- otherwise hydrogen-terminated Si(001)-2×1 surface, reaction GeCl3* + H* → GeCl2* + HCl(g) (elimination from an adsorbed fragment; the group's Cl leaves with the other site's H) at the two atoms of one dimer (Si-GeCl3 and Si-H), 2.36 nm² supercell: RPBE//r2SCAN+rVV10 (remark: not checked against measurements; the path ends above the lowest product, and the step's own rise may be far lower; the path's product lies well above the lowest; the saddle may be that of another motion) maximum rise in energy from any state to a later one on the full reaction and desorption profile 2.51 eV
- F diffusion toward the bulk at the tetragonal WSi2(112) surface with Si termination, most weakly bound atom of a 4.8 atoms/nm² F adlayer (4 per cell), the rest remaining adsorbed, from its most stable subsurface site within 2.15 Å of the surface to its most stable site at a depth of 2.15–4.3 Å: RPBE on rescaled rev-vdW-DF2 geometries (remark: not checked against measurements; a host atom moved far off its site) overall electronic energy barrier (w/o ZPVE) 2.89 eV
- fluorine-passivated wurtzite ZnO(10-10) with 11.9 fluorine atoms per nm², ligand transfer F* + CF3COOH → CF3COO* + HF, which hands CF3COO to a top Zn atom (originally bonded to 4 F and 1 O), 1.34 nm² surface cell: ωB97M-V//r2SCAN+rVV10 (remark: r2SCAN+rVV10 missed its lab check on barriers; a lower path may exist; the barrier may be largely the molecule's release from another site; the product has a lower form; the saddle may be that of another motion; the surface is metastable, as it has a lower form) effective activation energy Ea,eff (largest uphill climb from any state to a later one, desorption included) 0.93 eV
- CuCl(110), ligand transfer Cl* + Al(CH3)3 → CH3* + AlCl(CH3)2, which hands CH3 to a top Cu atom (originally bonded to 3 Cl), 1.60 nm² cell: RPBE//r2SCAN+rVV10 (remark: r2SCAN+rVV10 missed its lab check on barriers; a more strongly bound state lies off this path; no saddle was found; the product has a lower form; the whole slab distorted, so it may not be the real surface) effective activation energy Ea,eff (largest uphill climb from any state to a later one, desorption included) 0.28 eV
- single-silanol-terminated (101) surface of α-cristobalite SiO2 with a hydroxyl density of 4.9 nm⁻², etch step (*NH)2(*O)SiF + HF(g) + NH3(g) → (*NH)2SiF2 + *OH + NH3(g) (HF breaking the Si-O back bond, with NH3 as the proton's relay; NH in place of two of the site's O neighbours), 1.63 nm² surface cell: r2SCAN+rVV10 (remark: this method missed its lab check on barriers; a better way to the gas may need less; a higher saddle may lie on the way; a proton is already shared or passed in the adsorbed state; the products lie above the transition state; the saddle covers only a later part of the step) largest forward energy span between any two states of the reaction profile, including desorption 1.81 eV
- amorphous HfO2 with 6.7 OH per nm², etch step *Hf + *OH + HCl(g) → *Hf-Cl + H2O(g) (HCl turning OH into H2O), 1.19 nm² cell: HSE06-D3(BJ)//r2SCAN+rVV10 (remark: not checked against measurements; a barrierless path may exist; a better way to the gas may need less; a higher saddle may lie on the way; a lower path may exist; one patch of a glass that a learned potential made; the saddle covers only a later part of the step) effective activation energy Ea,eff (largest uphill climb from any state to a later one, desorption included) 1.06 eV
- inward diffusion of O at the Pt(111) surface, the most weakly bound atom of an adsorbed layer of 10.6 O atoms/nm² (5 per cell), with the others left on the surface, from its most stable site on the surface to that up to 2.15 Å deep: rev-vdW-DF2 (remark: not checked against measurements; the layer reconstructs the surface, and other reconstructions may be lower) overall electronic energy barrier (w/o ZPVE) 1.79 eV, zero-point vibrational energy (ZPVE) correction to the barrier height -0.03 eV, pre-exponential factor k0 of the rate coefficient at 300 °C 8.7e+12 s⁻¹
- amorphous Al2O3 with 7.2 OH per nm², etch step *Al + *OH + HI(g) → *Al-I + H2O(g) (HI turning OH into H2O), 1.11 nm² cell: rev-vdW-DF2//r2SCAN+rVV10 (remark: not checked against measurements; a better way to the gas may need less; a higher saddle may lie on the way; a lower path may exist; one patch of a glass that a learned potential made; other bonds change too; the saddle covers only a later part of the step; the surface is metastable, as it has a lower form) effective activation energy Ea,eff (largest uphill climb from any state to a later one, desorption included) 0.55 eV
- (100)-oriented Si0.5Ge0.5 with a 2×1 surface whose dimer atoms each carry one Cl, etch step (*Si)GeCl3 + *Si-Cl → *Si-*Si + GeCl4(g), where the two that stay were already bonded before the step (GeCl4 leaving, with a neighbour's Cl; once the site has reacted with 2 HCl), initial coordination shell of the reacting Ge: 3 Cl at 2.15, 2.16 and 2.16 Å plus 1 Si at 2.45 Å, scissile bond 2.45 Å, supercell area 1.22 nm²: HSE06-D3(BJ)//r2SCAN+rVV10 (remark: r2SCAN+rVV10 missed its lab check on barriers; a higher saddle may lie on the way; includes the strain of a crowded layer; one random arrangement of the alloy; the saddle covers only part of the step) largest forward energy span between any two states of the reaction profile, including desorption 1.90 eV
- surface site with coordination number 5 on α-AlF3(01-12), ligand transfer F* + BCl3 → Cl* + BFCl2, which hands Cl to a top Al atom (originally bonded to 5 F; already with 1 Cl in place of as many F), 1.92 nm² surface cell: rev-vdW-DF2//r2SCAN+rVV10 (remark: r2SCAN+rVV10 missed its lab check on barriers; a higher saddle may lie on the way; a more strongly bound state lies off this path; no saddle was found; other bonds change too; the ligand ends on another atom) effective activation energy Ea,eff (largest uphill climb from any state to a later one, desorption included) 0.35 eV
- out-diffusion of N at Si-terminated C49-TiSi2(021), axes a < c < b, 1.2 N atoms/nm², from its most stable site 2.37 to 4.73 Å deep to that up to 2.37 Å deep: rev-vdW-DF2 (remark: not checked against measurements; the real surface would probably be partly covered by its own adatoms) overall electronic energy barrier (w/o ZPVE) 1.07 eV, zero-point vibrational energy (ZPVE) correction to the barrier height -0.03 eV, pre-exponential factor k0 of the rate coefficient at 300 °C 8.2e+12 s⁻¹
- fivefold-coordinated site on ScF3(100), ligand transfer F* + AlCl(CH3)2 → Cl* + AlF(CH3)2, which hands Cl to a top Sc atom (originally bonded to 5 F; already with 1 Cl in place of as many F), 1.62 nm² surface cell: HSE06-D3(BJ)//r2SCAN+rVV10 (remark: r2SCAN+rVV10 missed its lab check on barriers; a higher saddle may lie on the way; a lower path may exist; a more strongly bound state lies off this path; other bonds change too; the saddle covers only part of the step; the saddle may be that of another motion) effective activation energy Ea,eff (largest uphill climb from any state to a later one, desorption included) 2.37 eV
- inward diffusion of F at the Mo(111) surface, the most weakly bound atom of an adsorbed layer of 5.8 F atoms/nm² (3 per cell), with the others left on the surface, from its most stable site on the surface to that up to 2.15 Å deep: BEEF-vdW on rescaled rev-vdW-DF2 geometries (remark: not checked against measurements; metastable, as a structure with another adatom moved lies lower; a lower route may have been missed) overall electronic energy barrier (w/o ZPVE) 5.70 eV
- diffusion of subsurface F toward the Si/Ti-terminated TiSi(210) surface, axes b < c < a, the most weakly bound atom of an adsorbed layer of 5.1 F atoms/nm² (5 per cell), with the others left on the surface, from its most stable site 2.15 to 4.3 Å deep to that up to 2.15 Å deep: RPBE on rescaled rev-vdW-DF2 geometries (remark: not checked against measurements) overall electronic energy barrier (w/o ZPVE) 0.82 eV
- Ta(110) with 4.9×10¹⁴ Cl/cm² on its terrace, etch step *TaOCl + *Cl → TaOCl2(g) (the Ta is an adatom, and takes Cl from the terrace), 1.23 nm² surface cell: r2SCAN+rVV10 (remark: not checked against measurements; the open-shell product is less sure) effective activation energy Ea,eff (largest uphill climb from any state to a later one, desorption included) 5.26 eV
- 4H-SiC(0001) with a monolayer of H (one on each outermost Si atom), etch step (*C)3Si• + FNO(g) → (*C)3SiF + NO(g) (the dangling bond taking F from FNO), 0.98 nm² surface cell: HSE06-D3(BJ)//r2SCAN+rVV10 with a ωB97M-V cluster correction (remark: r2SCAN+rVV10 missed its lab check on barriers; no saddle was found; on the hexagonally stacked one of this polytype's two terraces; semilocal DFT tends to lower or remove radicals' barriers) largest forward energy span between any two states of the reaction profile, including desorption 0.11 eV